r²SCAN+rVV10 run on tetragonal P4mm KNbO3(001) ferroelectric capacitor with Pt(001) electrodes under short-circuit boundary conditions, 17 cation planes thick, ending in NbO2, fcc Pt strained to fit the film, abrupt single-domain model, planes counted from the interface that the polarization points away from (remark: not checked against measurements) finished: average Bader charge of the cations in cation plane 7 = 2.86 e, average Bader charge of the cations in cation plane 8 = 0.83 e, average Bader charge of the cations in cation plane 9 = 2.86 e, average Bader charge of the cations in cation plane 10 = 0.83 e, average Bader charge of the cations in cation plane 11 = 2.86 e, average Bader charge of the cations in cation plane 12 = 0.83 e
r²SCAN+rVV10 run on a shorted capacitor of tetragonal (P4mm) BaTiO3 (001) between Rh-ended RhAl(001) electrodes, 16 cation planes thick, ending in TiO2 below and BaO above, CsCl-type RhAl strained to fit the film, abrupt single-domain model, polarized toward the top interface, reached by spontaneous reversal from the opposite polarity, planes counted from the interface that the polarization points away from (remark: not checked against measurements; the electrode is strained by up to 5.7%) finished: average Bader charge of the cations in cation plane 7 = 2.29 e, average Bader charge of the cations in cation plane 8 = 1.56 e, average Bader charge of the cations in cation plane 9 = 2.29 e, average Bader charge of the cations in cation plane 10 = 1.56 e, average Bader charge of the cations in cation plane 11 = 2.29 e, average Bader charge of the cations in cation plane 12 = 1.56 e
r²SCAN+rVV10 run on WSi2/ZrO2/WSi2 capacitor (polar Pca2_1 (001) film, (110) electrodes, short-circuited), 8 cation planes thick, tetragonal WSi2 strained to fit the film, abrupt single-domain model, polarization counted from cubic fluorite, planes counted from the interface that the polarization points away from (remark: not checked against measurements; the electrode is strained by up to 7.2%) finished: average Bader charge of the cations in cation plane 7 = 2.68 e, average Bader charge of the cations in cation plane 8 = 2.39 e
r²SCAN+rVV10 run on shorted capacitor of (0001)-oriented wurtzite-type AlN with (001)-oriented, LaO-terminated LaNiO3 electrodes, 8 cation planes thick, cubic perovskite LaNiO3 strained to fit the film, abrupt single-domain model, planes counted from the interface that the polarization points away from (remark: not checked against measurements; an electrode reconstructed) finished: average Bader charge of the cations in cation plane 7 = 2.40 e, average Bader charge of the cations in cation plane 8 = 2.38 e
r²SCAN+rVV10 run on MFM capacitor of tetragonal (P4mm) PbTiO3 (001) with its Ni-terminated NiAl(001) top and bottom electrodes shorted, 17 cation planes thick, ending in TiO2, CsCl-type NiAl strained to fit the film, abrupt single-domain model, planes counted from the interface that the polarization points away from (remark: not checked against measurements) finished: average Bader charge of the cations in cation plane 7 = 2.30 e, average Bader charge of the cations in cation plane 8 = 1.43 e, average Bader charge of the cations in cation plane 9 = 2.30 e, average Bader charge of the cations in cation plane 10 = 1.43 e, average Bader charge of the cations in cation plane 11 = 2.30 e, average Bader charge of the cations in cation plane 12 = 1.43 e
r²SCAN+rVV10 run on short-circuited HfN(111)/GaN(0001)/HfN(111) capacitor with a wurtzite film and N-terminated electrodes, 8 cation planes thick, rock-salt HfN strained to fit the film, abrupt single-domain model, planes counted from the interface that the polarization points away from (remark: not checked against measurements; an electrode reconstructed) finished: average Bader charge of the cations in cation plane 7 = 1.62 e, average Bader charge of the cations in cation plane 8 = 1.63 e
r²SCAN+rVV10 run on ferroelectric o-phase (Pca21) Hf0.5Zr0.5O2 (001) layer between two grounded Ta (110) contacts, 8 cation planes thick, ordered alloy, bcc Ta strained to fit the film, abrupt single-domain model, polarization counted from cubic fluorite, planes counted from the interface that the polarization points away from (remark: not checked against measurements) finished: average Bader charge of the cations in cation plane 7 = 2.66 e, average Bader charge of the cations in cation plane 8 = 2.22 e
r²SCAN+rVV10 run on P4mm BaTiO3(001) slab between two SrO-terminated SrRuO3(001) electrodes held at the same potential, 17 cation planes thick, ending in TiO2, cubic perovskite SrRuO3 strained to fit the film, abrupt single-domain model, with Al in place of all the outermost cations at its top interface, polarized toward the top interface, reached by spontaneous reversal from the opposite polarity, planes counted from the interface that the polarization points away from (remark: not checked against measurements) finished: average Bader charge of the cations in cation plane 7 = 2.29 e, average Bader charge of the cations in cation plane 8 = 1.56 e, average Bader charge of the cations in cation plane 9 = 2.29 e, average Bader charge of the cations in cation plane 10 = 1.56 e, average Bader charge of the cations in cation plane 11 = 2.29 e, average Bader charge of the cations in cation plane 12 = 1.56 e
r²SCAN+rVV10 run on ferroelectric o-phase (Pca21) Hf0.5Zr0.5O2 (001) layer between two grounded Mo (110) contacts, 8 cation planes thick, ordered alloy, bcc Mo strained to fit the film, abrupt single-domain model, polarization counted from cubic fluorite, with Y in place of all the outermost cations and 1/2 O removed for each outermost cation at its top interface, polarized away from the top interface, planes counted from the interface that the polarization points away from (remark: not checked against measurements) finished: average Bader charge of the cations in cation plane 7 = 2.66 e, average Bader charge of the cations in cation plane 8 = 2.33 e
r²SCAN+rVV10 run on a shorted capacitor of tetragonal (P4mm) PbTiO3 (001) between TiN(001) electrodes, 16 cation planes thick, ending in TiO2 below and PbO above, rock-salt TiN strained to fit the film, abrupt single-domain model, polarized away from the top interface, planes counted from the interface that the polarization points away from (remark: not checked against measurements; the electrode is strained by up to 8.1%) finished: average Bader charge of the cations in cation plane 7 = 1.42 e, average Bader charge of the cations in cation plane 8 = 2.28 e, average Bader charge of the cations in cation plane 9 = 1.43 e, average Bader charge of the cations in cation plane 10 = 2.28 e, average Bader charge of the cations in cation plane 11 = 1.43 e, average Bader charge of the cations in cation plane 12 = 2.27 e
r²SCAN+rVV10 run on Ag(111)/wz-AlN(0001)/Ag(111) heterostructure under short-circuit conditions, 8 cation planes thick, fcc Ag strained to fit the film, abrupt single-domain model, planes counted from the interface that the polarization points away from (remark: not checked against measurements; the electrode is strained by up to 5.3%; an electrode reconstructed) finished: average Bader charge of the cations in cation plane 7 = 2.40 e, average Bader charge of the cations in cation plane 8 = 2.26 e